Simulation summary

## zircon gadolinium vanadate, +1.5% strain along [110], no Poisson relaxation
PBEsol results
largest spin moment on one atom: 6.786 μB
energy relative to the unstrained cell: 1.173 meV/atom
uniaxial stress, positive in tension: 2.256 GPa

## TiVPtS6 (space group Cm), under biaxial strain of -2% in the (010) plane
r2SCAN+D3(BJ) results
largest spin moment on one atom: 1.181 μB
energy relative to the unstrained cell: 5.378 meV/atom
mean in-plane stress, positive in tension: -2.266 GPa

## Cu4As6N12O (space group I-43m), under 3 GPa
r²SCAN results
largest spin moment on one atom: 0.549 μB

## Au2Co2TeO6 (space group C2/m), keeping the Ag2Co2TeO6 lattice
r2SCAN+rVV10 results
largest spin moment on one atom: 2.655 μB

## RbErS2 (space group R-3m), under 2 GPa
PBEsol results
largest spin moment on one atom: 2.715 μB

## PuOI (space group P4/nmm)
rVV10 results
largest spin moment on one atom: 4.366 μB

## CrVF6 (space group R-3)
PBEsol+U results
largest spin moment on one atom: 2.865 μB

## Ba3FeSn2O9 (space group P-3m1), under 2.5 GPa
sX-LDA results
largest spin moment on one atom: 4.456 μB

## VPt3Se6Te2 (space group P3m1), +2% strain along [11-20], no Poisson relaxation
HSE06+D3(BJ) results
largest spin moment on one atom: 1.940 μB

## CrPd6Zn (space group P4/mmm), parallel (FM) spin order
AM05 results
largest spin moment on one atom: 2.348 μB

## cubic double perovskite Sr2CrNbO6, spins antiparallel between neighbouring (001) planes
mTASK results
largest spin moment on one atom: 2.988 μB

## Cr3SnN (space group Pm-3m)
HSE12 results
largest spin moment on one atom: 2.822 μB